First-principles data

| Formula | Symmetry | Functional | Remark | Result |
|---|---|---|---|---|
| ordered AlAs0.5Sb0.5 | R3m | optB88-vdW | - | elastic constant C13 26.63 GPa; elastic constant C33 116.6 GPa; elastic constant C44 30.86 GPa; Poisson's ratio (Hill average) 0.241; Vickers hardness (empirical estimate) 5.247 GPa; longitudinal speed of sound in a polycrystal 5.129 km/s |
| SnSeTe | P3m1 | r2SCAN+rVV10 | - | density of states within about 0.2 eV of the Fermi level 0.354 states/eV per atom; mean Fermi velocity 5.704 10⁵ m/s |
| Li2TaNbS6 | R3 | MACE-MPA-0 (machine-learned potential) | - | bulk modulus 34 GPa |
| Zr2Ge2PI | P4mm | GGA-PBEsol | doubtful | density of states within about 0.2 eV of the Fermi level 0.217 states/eV per atom |